Calculated properties

* Co2In3 in C2/m: G0W0@r²SCAN excited-electron lifetime at 2 eV from one-shot GW 4.4 fs, electron inelastic mean free path λ at 2 eV in the G0W0 approximation 3.1 nm, electron inelastic mean free path λ at 5 eV in the G0W0 approximation 2.61 nm, G0W0 quasiparticle lifetime of holes 2 eV below the Fermi level 3.0 fs, hot-hole inelastic mean free path λ$_{h}$ at 2 eV from one-shot GW 0.4 nm